Computed values

Within r2SCAN meta-GGA, trigonal barium gallium niobium oxide (Ba3Ga2NbO9) (space group P-3m1) is found to have a Curie point Tc of 186 K, a mean-field estimate of the ordering temperature of 329 K, a Curie–Weiss temperature of 329 K and a magnon bandwidth of 866 meV.
Within r²SCAN+U, cubic barium manganese scandium oxide (Ba2MnScO6) (space group Fm-3m) is found to have an optical absorption per unit volume of a small spherical particle in water between 400 and 700 nm of 1.9 μm²/μm³ and an optical absorption per unit volume of a small spherical particle in water between 700 and 1350 nm of 3.3 μm²/μm³.